crystal & symmetry & system & functional & remark & result \\
\hline
Ga at the Si site near the SiO2-on-GaN polar-face interfaces & - & 5.9 Å deep in a-SiO2 on Ga-face GaN (0001), interface 1, 4 O neighbours & hybrid DFT (HSE06) & one site in one model & net spin moment (charge state -1) 0.00 μB; length of the Ga atom's shortest bond, to O (charge state -1) 1.795 Å; intrinsic atomic orbital (IAO) charge of the Ga atom (charge state -1) 1.24 e \\
the reaction NiCp(NO)* + H* → Ni(NO)* + CpH* on Al-terminated Ni2Al3(10-11) & - & - & harmonic transition-state theory on optB88-vdW//rev-vdW-DF2 & the same calculation in rev-vdW-DF2 missed its lab check on barriers; probably too high; only an estimate, as no saddle converged & log10 of the forward rate constant in s⁻¹ (200 °C, per site at unit coverages) -8.7; log10 of the forward rate constant in s⁻¹ (300 °C, per site at unit coverages) -4.7; log10 of the forward rate constant in s⁻¹ (400 °C, per site at unit coverages) -1.9 \\
α-quartz SiO2 & P3221 & C on O's site next to interstitial Cu, charge +2, spin 1/2, about C1 symmetry, nucleus: Si with 3 O at 1.57 to 1.68 Å and 1 C at 1.84 Å, 1.84 Å from the atom with the most spin & DD-PBE0 on HSE06 geometries & may be spin-contaminated & net spin on the atom (in its Voronoi cell) 0.031 electrons \\
wurtzite ZnO & P63mc & Ag on Zn's site next to Al on Zn's site, charge 0, C1 symmetry, local vibrational mode: the 2nd highest of 8 & RPBE at r2SCAN's lattice & its lab check passed, but had no case like this & harmonic wavenumber 695 cm-1 \\
surface reaction ZrF4* + AlCl3* → AlCl3F* + ZrF3* on Al-terminated D0_23-ZrAl3(110) & - & - & harmonic transition-state theory on r2SCAN+rVV10//rev-vdW-DF2 & the same calculation in rev-vdW-DF2 missed its lab check on barriers & log10 of the forward rate constant in s⁻¹ (200 °C, per site at unit coverages) -0.2; log10 of the forward rate constant in s⁻¹ (300 °C, per site at unit coverages) 2.2; log10 of the forward rate constant in s⁻¹ (400 °C, per site at unit coverages) 3.8; log10 of the backward rate constant in s⁻¹ (300 °C, per site at unit coverages) 10.2 \\
clean GaAs (110) & - & reaction AsH3(g) → AsH2* + H* (dissociative adsorption; AsH2 goes to the Ga atom and H to the Sb atom) at two bonded surface atoms (bare Ga and bare Sb), lateral cell area of 1.35 nm² & transition-state theory on ωB97M-V//r2SCAN+rVV10 & r2SCAN+rVV10 missed its lab check on barriers & log10 of the rate of crossing the barrier in s⁻¹ (from the gas at 1 Torr, per free site, 400 °C) -3.1; log10 of the rate of crossing the barrier in s⁻¹ (from the gas at 1 Torr, per free site, 550 °C) -2.0; log10 of the rate of crossing the barrier in s⁻¹ (from the gas at 1 Torr, per free site, 700 °C) -1.2; log10 of the rate constant of crossing the barrier in s⁻¹ (from the adsorbed state, 400 °C) 2.7; log10 of the rate constant of crossing the barrier in s⁻¹ (from the adsorbed state, 550 °C) 4.5; log10 of the rate constant of crossing the barrier in s⁻¹ (from the adsorbed state, 700 °C) 5.8 \\
clean Ru(0001) & - & C atom (bonded to H and 2 N, and to Ru of the surface; one of 2 alike) of intact adsorbed 1,2,4-triazole, θ = 0.99 nm⁻² & r2SCAN ΔSCF on r2SCAN+rVV10 geometries & not checked against measurements & core-level C 1s binding-energy shift (relative to C bonded to H and 2 N in gaseous triazole, a mean over 2 such atoms, after adding the adsorbate-free surface's work function) -1.62 eV; initial-state part of the C 1s shift (relative to C bonded to H and 2 N in gaseous triazole, a mean over 2 such atoms, after adding the adsorbate-free surface's work function) 1.98 eV; final-state (screening) part of the C 1s shift (relative to C bonded to H and 2 N in gaseous triazole, a mean over 2 such atoms, after adding the adsorbate-free surface's work function) -3.60 eV \\
HfSi2 (hafnium silicide) & No. 63 & free-standing (010) nanofilm (thickness 2.43 nm), 16 atomic planes, both surfaces ending in Si 2.10 Å above the adjacent Hf plane as cut & RPBE on rescaled r2SCAN geometries & not checked against measurements & excess energy over the bulk crystal (0 K, surplus atoms referred to diamond Si) 0.137 eV/atom; excess energy per nominal surface area (0 K, surplus atoms referred to diamond Si) 1.61 J/m² \\
a 5-atom Cu cluster on bare monoclinic WO3(001) & - & lowest flat-lying form & r2SCAN+rVV10 & the flat form isn't level & shortest Cu-Cu distance within the cluster 2.30 Å; shortest distance to a surface O atom 1.84 Å; net Bader charge on the cluster 2.20 e; net Hirshfeld spin moment on the cluster 0.0 μB; adhesion energy against the free cluster frozen in this shape (positive if bound) 6.25 eV \\
a-Ga-Zn-O (cation ratio Ga:Zn = 5:1) & - & Ga atom (bonded to 5 O; 3.93 Å from the defect) at an O vacancy (charge 0; the missing O was bonded to 3 Ga; nearest metals Ga at 1.5 Å, Ga at 1.7 Å, Ga at 2.4 Å, Ga at 3.1 Å and Ga at 3.4 Å) & DFT (r2SCAN) & not checked against measurements; a learned potential made the glass; with the core hole its sign may differ & initial-state Ga 1s binding-energy shift (relative to its element's mean in the defect-free film) -0.29 eV; initial-state Ga 1s binding-energy shift (relative to the same atom without the defect) -0.01 eV \\
polar orthorhombic (Pca21) ZrO2 with V on 6.25% of the cation sites and N on 3.12% of the anion sites & - & stress-free, one quasi-random Zr30V2O62N2 cell, uniform polarization reversal through the tetragonal structure & HSE06 on r2SCAN+rVV10 geometries & - & calculated band gap (at the transition state) 3.44 eV \\
wurtzite AlN & No. 186 & Os_{Al} defect, charge 0, spin 1/2, about Cs symmetry, nucleus: N with 3 Al at 1.86 to 1.88 Å and 1 Os at 2.00 Å, 2.0 Å from the atom with the most spin & r2SCAN on HSE06 geometries & - & quadrupole coupling eQVzz/h of ¹⁴N -1.20 MHz; net spin on the atom (in its Voronoi cell) 0.044 electrons \\
clean a-Al2O3 surface & - & etch step *AlBr + HBr(g) → *AlBr-Br + H (on 1 Br) (HBr splitting its H-Br bond; once the site has reacted with 1 HBr), r(Al–O) 1.71, 1.79 and 1.82 Å, r(Al–Br) 2.27 Å in the initial state, 1.11 nm² cell & HSE06-D3(BJ)//r2SCAN+rVV10 & not checked against measurements; a lower path may exist; one patch of a glass that a learned potential made & activation barrier (from the adsorbed state) 0.89 eV; transition-state energy (relative to the separated reactants) 0.26 eV \\
amorphous mixed oxide of indium, gallium and zinc in the atomic proportions 2:3:1 & - & O atom (neighbours Ga at 1.81 Å (which has 4 O), Ga at 1.86 Å (4 O), In at 2.12 Å (6 O); 2.06 Å from the defect) at an O vacancy (charge +2; the missing O was bonded to 1 In and 2 Ga; nearest metals Ga at 2.3 Å, Ga at 2.4 Å, In at 2.6 Å, Zn at 2.8 Å and Ga at 3.1 Å), smeared by 1 eV, energy axis anchored to the peak position measured for ZnO & r2SCAN with half a core hole & such values missed their lab check; a learned potential made the glass; includes a lasting rearrangement of the glass & onset of the O K-edge absorption (where the cross-section reaches 0.25 Mb) 532.96 eV; centroid of the O K-edge absorption (over 528 to 548 eV) 539.19 eV; peak energy of the O K-edge absorption (1st of 3 peaks) 535.5 eV; peak energy of the O K-edge absorption (2nd of 3 peaks) 540.0 eV; peak energy of the O K-edge absorption (3rd of 3 peaks) 543.9 eV \\
monoclinic Ga2O3 & - & Li_{Ga}–Be_{Ga} complex, global-minimum configuration found for each charge state & DFT (r2SCAN) & not checked against measurements & relaxation volume (charge -1, Fermi level at the valence band top) 0.0 Å³; relaxation volume (charge -1, Fermi level at the conduction band bottom) -7.2 Å³; slope of the formation energy with tensile biaxial strain in the (001) plane (charge -1, Fermi level at the valence band top) 2 meV/%; slope of the formation energy with tensile strain under uniaxial stress along [100] (charge -1, Fermi level at the valence band top) 11 meV/% \\
Sb2Te3 & - & recoil event initiated on the tellurium sublattice, tetradymite structure, 3 bonded Sb neighbours, 140-atom simulation cell, 0 K, lattice from r2SCAN+rVV10, PKA velocity along [-0.48 1 -0.52 -0.01], misaligned 46° from the nearest bond direction, straight-line closest approach 0.2 Å to the Te atom 4.3 Å downstream & r2SCAN molecular dynamics & not checked against measurements; from the kinematics of one head-on collision with a free atom & minimum Xe ion energy to give the threshold recoil (for any lasting damage) 13.7 eV; minimum electron energy to give the threshold recoil (for any lasting damage) 526 keV \\
reaction Ta((CH3)3CN)(N(CH3)2)2(NH)* → Ta((CH3)3CN)(N(CH3)2)(NH)* + N(CH3)2* on N-terminated ε-TaN(10-11) & - & - & rev-vdW-DF2 & this method missed its lab check & activation barrier from the adsorbed reactant 0.46 eV \\
diamond cubic Si & - & Li_{i}–Pt_{Si} complex, net magnetization 0 μB (q = +1), 1 μB (q = 0) & HISS & the spin is unsure; this method missed its lab check & transition level above valence band (+1/0) 0.62 eV; transition level below conduction band (+1/0) 0.80 eV \\
α-Ge & - & Nb_{Ge} defect, global-minimum configuration found for each charge state & DD-r2SCAN & - & isotropic principal value of the elastic dipole (positive if it expands the crystal) (charge -1, Fermi level at the valence band top) 4.9 eV \\
zinc-blende InAs & F-43m & Mo on In's site, charge +1, 2 unpaired electrons, no free-carrier scattering & PBEsol (partly with r2SCAN force constants) + T-matrix and Boltzmann transport & the same calculation in r2SCAN missed its lab check on dopants that give free carriers; the defect's scattering is probably a little low; leaves out scattering by the defect's spin or reorientation; the host's gap nearly or wholly closes in this functional & threshold defect concentration (lowering the lattice thermal conductivity at 300 K by 10%) 2e+19 cm⁻³; threshold defect concentration (lowering the lattice thermal conductivity at 300 K by 50%) 3.7e+20 cm⁻³ \\
aqueous conversion of [TiO(C9H7NO)(H2O)4]²⁺ (distorted octahedral, singlet, ligand bound by 1 phenolic O, protonated at ring N) to [TiO(C9H7NO)(H2O)3]²⁺ (trigonal bipyramidal, singlet, ligand bound by 1 phenolic O, protonated at ring N) & - & balanced by liquid water; ligand, in any protonation state: 8-hydroxyquinolinate & ωB97M-V/SMD//B3LYP-D4 with no outer waters & not checked against measurements & standard Gibbs energy change at 25 °C 2.1 kJ/mol \\
a-InGaZnO4 with 6.9 surface OH sites per nm² & - & band of the twist of SiH2 bonded to two O (mixed with the torsion of OH bonded to Si; one mode per cell) at the reacting site after the step O-SiH2(NEt2)* + H2O → O-SiH2(OH)* + HNEt2 (earlier: SiH2(NEt2)2 binds at O-H and loses NEt2 as HNEt2), A_cell = 1.2 nm² & rev-vdW-DF2 & such values missed their lab check in r2SCAN+rVV10; one small patch, and a learned potential made the glass; the product may have lower forms & harmonic wavenumber 725 cm-1 \\
Si-O bond breaking by HF(aq) in SiO2 modeled as a Si(OH)2F-OSi(OH)3 cluster & - & no explicit water beyond the model, etchant concentration 1 mol·L⁻¹, associative mechanism & DLPNO-CCSD(T)/CBS//B3LYP-D4 plus ωB97M-V/SMD solvation & this method missed its lab check & Gibbs energy barrier at 25 °C (largest rise from the reactants or any minimum reached first) 104.7 kJ/mol; log10 of the Eyring rate per bond in s⁻¹ (25 °C, 1 mol/L of etchant) -5.6 \\
CH3C(CH2)N* → CH3CN* + CH2* on Si-terminated CoSi2(111) with 16.1 preadsorbed Si atoms/nm² & - & lateral cell area: 1.12 nm² & harmonic transition-state theory on r2SCAN+rVV10//rev-vdW-DF2 & the same calculation in rev-vdW-DF2 missed its lab check on clean surfaces' barriers & log10 of the forward rate constant in s⁻¹ (200 °C) -7.7; log10 of the forward rate constant in s⁻¹ (300 °C) -4.1; log10 of the forward rate constant in s⁻¹ (400 °C) -1.5; log10 of the backward rate constant in s⁻¹ (300 °C, per site at unit coverages) 7.6 \\